Calculated properties

CuAl2 (space group I4/mcm), C16 structure, in shear on (011) along [11-1], other stresses relaxed / r2SCAN meta-GGA / length of the most stretched Cu–Al bond at 28% shear strain 3.298 Å